a free-standing (101) film of 6 cation layers cut from tetragonal (P42/nmc) Hf0.5Zr0.5O2, indexed on a 3.6 × 3.6 × 5.2 Å cell, Hf and Zr in alternate planes, bare, doped with 2 N for O and 1 O vacancy per 45 Å² cell, dopants in the outermost cation layer by r2SCAN+rVV10 (remark: not checked against measurements; the doped film is only metastable) -> average bond-vector change from doping in cation layer 1, counting from the doped side 0.51 Å, average bond-vector change from doping in cation layer 2, counting from the doped side 0.23 Å, average bond-vector change from doping in cation layer 3, counting from the doped side 0.06 Å, average bond-vector change from doping in cation layer 4, counting from the doped side 0.02 Å, average bond-vector change from doping in cation layer 5, counting from the doped side 0.01 Å, average bond-vector change from doping in cation layer 6, counting from the doped side 0.02 Å
protonolysis reaction W(OH)2Cl3(g) + H2O(g) → W(OH)3Cl2(g) + HCl(g) by r2SCAN-D4//ωB97X-D3(BJ) (remark: the same calculation in ωB97M-V missed its lab check on transition metals' reaction enthalpies; strong spin-orbit coupling is left out) -> ΔH_rxn at 298 K 5.8 kJ mol⁻¹
wurtzite GaN, defect pair of B on the Ga site and Mn on the Ga site, charge -1, spin 5/2, about C1 symmetry, nucleus: Mn with 4 N at 2.07 to 2.12 Å, part of the defect and with the most spin by HSE06 (remark: transition-metal guests' couplings missed their lab check; the orbital term is left out, and may be large) -> principal value of A(⁵⁵Mn) with the smallest absolute value -105 MHz, principal value of A(⁵⁵Mn) with the second-largest magnitude -106 MHz, largest-magnitude principal value of the ⁵⁵Mn hyperfine tensor -107 MHz, core-polarization contribution to the ⁵⁵Mn isotropic hyperfine constant -225 MHz
cleavage of the Zr–O bond by H2SO4 in water for the Zr(OH)3-OZr(OH)3 cluster model of ZrO2, pathway with the new ligand coordinating to the metal first, 3 additional explicit waters, preformed etchant complex at 1 mol/L by ωB97M-V/SMD//B3LYP-D4 (remark: this method missed its lab check; includes the metal's uptake of water; the metal may hold too few waters; forms with a further bridge, which can be much lower, were left out) -> electronic energy, with respect to the isolated reactants, of the second intermediate with the bond unbroken and a new group other than H2O bound to the metal centre -244.6 kJ mol⁻¹, electronic energy of the hydrogen-transfer transition state (TS3) referenced to the infinitely separated reactants -198.1 kJ mol⁻¹
cubic MgSe8Zn7 (space group No. 216), Sn on the Se site, ordered-alloy host, Wyckoff position 16e, coordinated by 4 Zn atoms (mean bond length 2.47 Å) by r2SCAN with HSE06 band edges + a polaron self-interaction correction (remark: may be too deep; a charge may not be stable; the host's gap may be too narrow) -> ε(-/2-) − Ev 2.39 eV, Ec − ε(-/2-) 0.11 eV
isolated Co adatom on Mo(110) with 25% Mn in the top layer by transition-state theory on r2SCAN+rVV10 with PBEsol's prefactor (remark: not checked against measurements; the added element's arrangement is assumed) -> hopping rate per path in the easiest direction at 25 °C 4000 s⁻¹, hopping rate per path in the easiest direction at 100 °C 230000 s⁻¹, hopping rate per path in the easiest direction at 250 °C 2.4e+07 s⁻¹, hopping rate per path in the easiest direction at 400 °C 3.2e+08 s⁻¹
cubic O3Sc2, diffusion of the In_Sc-V_Sc complex, path: the lowest for long-range travel, charge -3 by r2SCAN (remark: a rival form or path lies close; not checked against measurements) -> diffusion barrier at -1.5% volume change under isotropic (hydrostatic) strain 2.426 eV, diffusion barrier at +1.5% volume change under isotropic (hydrostatic) strain 2.436 eV, lowest migration barrier over all orientations under -2% biaxial strain in the (001) plane 2.267 eV, lowest migration barrier over all orientations under +2% biaxial strain in the (001) plane 2.258 eV, Em under [110] uniaxial stress at -1% strain (most favourable orientation) 2.382 eV, Em under [110] uniaxial stress at +1% strain (most favourable orientation) 2.407 eV
amorphous-state AlOF, ligand transfer F* + Zn(C2H5)2 → C2H5* + ZnF(C2H5), which hands C2H5 to a top Al atom (originally bonded to 4 F and 2 O), 1.39 nm² surface cell by HSE06-D3(BJ)//r2SCAN+rVV10 (remark: not checked against measurements; one site of one small amorphous model; the ligand ends on another atom; the starting site has a lower form) -> E(separated products) − E(most strongly bound state found) 2.33 eV
Ru(0001) with one fcc-bound H atom per top-layer Ru atom, N atom (in C8H22N2Si; bonded to H, C and Si) of reacted SiH2(NHtBu)2 (turned into C8H23N2Si (with H from the slab, on Ru)), adsorbed at a surface density of 0.63 × 10¹⁴ per cm² by PBEsol ΔSCF on r2SCAN+rVV10 geometries (remark: its lab check passed, but had no case like this; other products may be lower) -> BE(N 1s) relative to the Fermi edge with single-line experimental calibration 398.56 eV
polar orthorhombic (Pca21) HfO2 with Ba on 3.12% of the cation sites and Mo on 3.12% of the cation sites, zero stress, single Hf30BaMoO64 SQS, single domain, axis 1 ∥ long axis, axis 3 ∥ P (fluorite reference) by r2SCAN (remark: not checked against measurements; uncertain, as one strain is very soft) -> d31 -10.9 pm/V, d32 -0.9 pm/V, d15 -5.6 pm/V, d24 8.2 pm/V
gas-phase reaction ZrCl3(OtBu) → ZrCl3(OH) + Me2C=CH2 by transition-state theory on CCSD(T)//PBE0-D3(BJ) (remark: not checked against measurements) -> log10 of the high-pressure-limit rate constant in s⁻¹ at 400 °C -1.8
m-HfO2, defect pair of W on the Hf site and an O vacancy, O sublattice position coordinated by 4 Hf atoms, mean separation 2.20 Å, total spin magnetization 2 μB (charge state 0), 3 μB (charge state -1), metastable state of the -1 defect by r2SCAN (remark: from an extrapolated curve; such values missed their lab check) -> Franck–Condon energy EFC in final charge state -1, from the ground-state geometry of initial charge state 0 0.69 eV, Huang–Rhys factor for lattice relaxation after the charge-state change 0 → -1, evaluated in charge state -1 20
gas-phase dissociative electron attachment e⁻ + Sb(SMe)3 → Sb(SMe)2 + SMe⁻ by CCSD(T)//ωB97X-D3(BJ) (remark: not checked against measurements) -> thermodynamic energy threshold E_thr at 0 K 0.64 eV
4H-CSi (space group No. 186), Os on the Si site, 4H polytype, charge -1, spin 1/2, on the hexagonal site of Si, about Cs symmetry, nucleus: Si with 4 C at 1.87 to 1.90 Å, 3.09 Å from the atom with the most spin by r2SCAN on HSE06 geometries (remark: the isotropic part lacks core polarization) -> ²⁹Si a_iso -25.9 MHz, anisotropic ²⁹Si hyperfine constant b (A∥ = a + 2b) -1.58 MHz
ferroelectric Pca2_1 Hf0.5Zr0.5O2(001) film sandwiched between Ti-terminated TiN(111) electrodes under short-circuit conditions, 8 cation planes thick, ordered alloy, rock-salt TiN strained to fit the film, abrupt single-domain model, polarization counted from cubic fluorite, with 1 O removed for each outermost cation at its top interface, polarized toward the top interface by TASK on r2SCAN+rVV10 geometries (remark: the same calculation in HSE06 missed its lab check; a band edge is near the Fermi level in r2SCAN+rVV10, so carriers may spill into the film; electrons in the film probably pin an interface's barrier) -> Schottky barrier for electrons ΦBn (P toward the contact) -0.05 eV
monoclinic O2Zr, Tc on the Zr site, charge 0, spin 3/2, about C1 symmetry, nucleus: Zr with 7 O at 2.05 to 2.26 Å, 3.19 Å from the atom with the most spin by PBEsol on HSE06 geometries (remark: not checked against measurements) -> quadrupole interaction constant eQV_zz/h for zirconium-91 -19.4 MHz
Hf-N scission by H3PO4 at an oxidized Hf nitride surface (aqueous, cluster model Hf(OH)3-NHHf(OH)3), with 3 extra explicit water molecules and 1 M etchant, route where the new group first attaches to the metal by ωB97M-V/C-PCM//B3LYP-D4 (remark: this method missed its lab check; includes the metal's uptake of water; the metal may hold too few waters; forms with a further bridge, which can be much lower, were left out) -> free energy of the pre-reaction complex with respect to the isolated reactants at 25 °C -201.6 kJ mol⁻¹, Gibbs free energy change at 25 °C from the separated reactants to transition state 1 (Hf-O bond-forming step) -181.3 kJ mol⁻¹, Gibbs free energy of the first intermediate (bond intact, new non-water ligand on the metal) relative to the separated reactants at 25 °C -244.2 kJ mol⁻¹, G(TS2) − ΣG(isolated reactants) for the Hf–O bond-forming step at 25 °C -211.7 kJ mol⁻¹, free energy of intermediate 2, with the bond unbroken and a new non-aqua ligand on the metal centre, relative to the isolated reactants at 25 °C -268.8 kJ mol⁻¹
In-Ga-Zn oxide (amorphous, 1:3:2 metal atomic ratio), Zn atom (bonded to 4 O and 1 H; to 4 O without the defect; 1.67 Å from the defect) at an O vacancy holding one H (charge +1; as H on metal; the missing O was bonded to 2 Ga and 2 Zn; nearest metals Zn at 1.7 Å, Ga at 1.9 Å, Ga at 2.3 Å, Zn at 2.4 Å and Ga at 3.4 Å) by HSE06 on r2SCAN geometries (remark: such values missed their lab check; a learned potential made the glass) -> ⁶⁷Zn C_Q -15.7 MHz
wurtzite GaN with Li on 12.5% of the cation sites and Ti on 25% of the cation sites, stress-free, one quasi-random Ga30Ti12Li6N48 cell, lowest unconstrained path found for polarization reversal in 48 formula units by LDA (remark: not checked against measurements) -> ferroelectric switching barrier 63.7 meV per formula unit
amorphous ternary oxide containing indium and zinc in a mole ratio of 5 to 1, O atom (bonded to 2 In and 1 Zn; to 3 In and 1 Zn without the defect; 3.68 Å from the defect) at interstitial H (charge +1; as a hydroxyl; nearest metals Zn at 2.5 Å, Zn at 2.5 Å, In at 2.7 Å, In at 2.7 Å and In at 2.8 Å) by HSE06 on r2SCAN geometries (remark: such values missed their lab check; a learned potential made the glass) -> ¹⁷O C_Q -2.75 MHz
homogeneous gas reaction in which SiF4 and BCl3 swap ligands to yield SiClF3 and BCl2F by PBE0-D3(BJ)//ωB97X-D3(BJ) (remark: not checked against measurements) -> ΔH_rxn at 298 K -6.3 kJ mol⁻¹
(101) surface of α-cristobalite SiO2 with a single-silanol density of 4.9 nm⁻², C atom (in C12H14O3Y; bonded to 3 C and Y; C-C 1.41 to 1.49 Å, C-Y 2.71 Å) of the adsorbed product of the step O-Y(MeCp)2* + O3 → O-Y(MeCp)(MeCpO3)* (earlier: Y(MeCp)3 binds at O-H and loses MeCp as MeCpH), adsorbed at a surface density of 0.61 × 10¹⁴ per cm² by PBEsol ΔSCF on r2SCAN+rVV10 geometries (remark: its lab check passed, but had no case like this; the product may have lower forms) -> C 1s core ionization energy (relative to the vacuum level of the surface with no adsorbate, calibrated using one experimental peak) 290.38 eV
amorphous ternary oxide containing indium and zinc in a mole ratio of 2 to 1, O atom (bonded to 3 In and 1 Zn; 3.03 Å from the defect) at interstitial H (charge +1; as a hydroxyl; nearest metals In at 2.7 Å, In at 2.8 Å, Zn at 2.8 Å, In at 2.9 Å and In at 3.1 Å) by r2SCAN (remark: not checked against measurements; a learned potential made the glass; without the cell's charged background, about 0.2 eV higher per unit of positive charge; with the core hole its sign may differ) -> initial-state O 1s binding energy relative to the average for oxygen in the defect-free film -0.14 eV, initial-state O 1s core-level binding energy shift relative to the same atom in the defect-free structure 0.05 eV
zinc-blende InP (space group No. 216), Ge on the P site, charge 0, spin 1/2, about C1 symmetry, nucleus: P with 4 In at 2.56 to 2.59 Å, 4.11 Å from the atom with the most spin by r2SCAN on HSE06 geometries (remark: sensitive to the k-mesh) -> site spin magnetisation (Voronoi-cell integration) 0.069 electrons